With r²SCAN, we obtain for PdAgSbO4 (Imma) a 4d-projected electron count per Ag site in the occupied bands of 9.9, an Ag 4d-band center vs. VBM (occupied states) of -2.24 eV, a 4d-projected electron count per Pd site in the occupied bands of 8.6, a Pd 4d-band center vs. VBM (occupied states) of -2.32 eV, a 5s-projected electron count per Sb site in the occupied bands of 0.8 and a Sb 5s-band center vs. VBM (occupied states) of -9.81 eV.

With r²SCAN, we obtain for La3RhIrPtSn3 (P-6) a Vzz(La) of -8.56 ×10²¹ V/m², an electric field gradient asymmetry η at the lanthanum nucleus of 0.62, a modulus of the lanthanum nuclear quadrupole coupling e²Qq/h of 42.6 MHz, a highest pure quadrupole resonance frequency of lanthanum of 8.76 MHz, a Vzz(Rh) of 1.46 ×10²¹ V/m² and an electric field gradient asymmetry η at the rhodium nucleus of 0.00.

With r²SCAN, we obtain for KNaNbOF5 (P4/nmm) a modulus of rigidity of 13.2 GPa, a Young's modulus of elasticity of 35.3 GPa, a Poisson ratio (ν) of 0.33, a mass density of 2.96 g/cm³, an incompressibility K of 34.8 GPa and an A^U of 2.2.

With r²SCAN, we obtain for Cu3PtBa2Sb4 (P-4m2) a ratio of absorption cross-section to particle volume for a small sphere suspended in water at wavelengths of 400 to 700 nm of 17 μm²/μm³ and a ratio of absorption cross-section to particle volume for a small sphere suspended in water at wavelengths of 700 to 1350 nm of 10 μm²/μm³.